* Sc2BiSbO8 [Immm]: HSE06 elastic Debye temperature θ_D 553.7 K
* LaMgY [I4mm, no. 107]: PBEsol elastic Debye temperature θ_D 216.2 K
* LaNi2O5Y [Pm, no. 6]: HSE06 elastic Debye temperature θ_D 443.7 K
* SbTeY2 [P4/mmm, no. 123]: PBEsol elastic Debye temperature θ_D 266.3 K
* Fe2Ta2TiV [C2/m, no. 12]: PET-OMat-S (machine-learned potential) elastic Debye temperature θ_D 349.0 K
* LaPtGe2 [Cmcm]: HSE06 elastic Debye temperature θ_D 282.6 K
* AlPtSc [Pnma, no. 62]: PBEsol elastic Debye temperature θ_D 263.5 K
* Co2B [I4/mmm]: r2SCAN elastic Debye temperature θ_D 432.5 K